First-principles data

## KYBeSe₃ (space group Cmcm, no. 63)
r2SCAN+rVV10 results
mass density: 4.02 g/cm^3
signed distance to the hull of all other phases (positive above): 55 meV per atom
cohesive energy Ec: 4.51 eV atom⁻¹

## BiPaO₄ (space group R3̄m, no. 166)
r²SCAN results
mass density: 10.12 g/cm^3
cohesive energy Ec: 6.18 eV atom⁻¹

## NbBeH (space group Cmcm, no. 63)
r²SCAN results
mass density: 6.13 g/cm^3
signed distance to the hull of all other phases (positive above): -94 meV per atom
cohesive energy Ec: 4.54 eV atom⁻¹
total density of states (TDOS) at EF: 0.12 per eV per atom

## Li₅S₂Cl (space group R3m, no. 160)
r²SCAN results
mass density: 1.66 g/cm^3
signed distance to the hull of all other phases (positive above): 42 meV per atom
cohesive energy Ec: 3.49 eV atom⁻¹

## KNaTl₂Cl₆ (space group R3, no. 146)
r2SCAN+rVV10 results
mass density: 4.11 g/cm^3
signed distance to the hull of all other phases (positive above): 14 meV per atom
cohesive energy Ec: 2.99 eV atom⁻¹

## TcRu₂RhB₆ (space group P3m1, no. 156)
r²SCAN results
mass density: 8.25 g/cm^3
signed distance to the hull of all other phases (positive above): 48 meV per atom
cohesive energy Ec: 6.50 eV atom⁻¹
total density of states (TDOS) at EF: 0.28 per eV per atom

## Rb₂IrAs₂ (space group Cmcm, no. 63), nonmagnetic calculation
r²SCAN results
mass density: 5.73 g/cm^3
cohesive energy Ec: 3.27 eV atom⁻¹
total density of states (TDOS) at EF: 0.775 per eV per atom

## PdBr₂F (space group Immm, no. 71)
optB86b-vdW results
mass density: 5.45 g/cm^3
signed distance to the hull of all other phases (positive above): -17 meV per atom
total density of states (TDOS) at EF: 0.36 per eV per atom